hexagonal Y-Mn-Al-Pb compound Y3MnAl3Pb2 (space group P-62m, no. 189) / MACE-MPA-0 (machine-learned potential) / average volume per atom 22.7 Å3/atom
BS (space group P-3m1) / r2SCAN+D3(BJ) (remark: doubtful: two programs disagree under rev-vdW-DF2) / unit-cell edge length c 6.870 Å
trigonal La-Au-Zn compound La2Au6Zn (space group P-3m1, no. 164) / r2SCAN+rVV10+SOC / DOS within ~0.2 eV of EF 0.424 states/eV per atom
monoclinic KLiTeBr4Cl2 (space group C2, no. 5) / MGGAC / computed electronic band gap 3.10 eV
Mg2SbAs3 (space group Cmc21), at 1.5 GPa / HSE / electron effective mass 0.36 m₀
MgMnRh2 (space group R-3m) / HSE / computed electronic band gap 0.00 eV
tetragonal W-Pt-Al compound W6PtAl (space group P4/mmm, no. 123), at the lattice parameters of W6PtNi / mTASK / DOS within ~0.2 eV of EF 0.497 states/eV per atom
EuRh2 (space group Fd-3m), -3.6% biaxial strain in the (001) plane, other dimensions held / HSE / DOS within ~0.2 eV of EF 0.532 states/eV per atom / spin polarization P close to the Fermi level 35.30 % / largest local spin magnetic moment μ_spin 6.908 Bohr magnetons